We ran r2SCAN+rVV10 on the (11-20) surface plane of rhombohedral CoPtSi4 (space group #166) (7.8 Å film) and found that its surface energy is 1.74 J/m².

When the (100) surface plane of tetragonal GaAl2As3 (space group #119) (6.1 Å film) is calculated with GGA-PBE, the electron affinity is 4.90 eV.

When trigonal In5GaN6 (space group #157) is calculated with HSE06, the calculated band gap is 0.97 eV.

We ran GGA-PBEsol on the (100) surface plane of tetragonal GaNO4 (space group #82) (9.1 Å film) and found that its surface energy is -0.50 J/m².

We ran rev-vdW-DF2 on a S substitutional on Se (next to 3 Ti) in trigonal TiPtSe4 (space group #164) (1 in 16) (remark: doubtful: it includes the strain energy of another functional's geometry) and found that its substitution energy is -0.48 eV.

When rhombohedral Ta3Nb3Fe7 (space group #160) is calculated with GGA-PBEsol, the density is 11.47 g/cm³, the mean distance to the nearest neighbour is 2.537 Å, the lattice constant a is 4.801 Å, the lattice constant c is 26.39 Å, the mean distance from Ta to its 14 nearest neighbours is 2.844 Å and the mean distance from Nb to its 14 nearest neighbours is 2.845 Å.

We ran GGA-PBE on monoclinic Co2Al5 (space group #12) and found that its density of states within about 0.4 eV of the Fermi level is 0.413 states/eV per atom.

When RhCo3 (space group P-6m2) is calculated with revPBE, the volume is 12.2 Å³ per atom.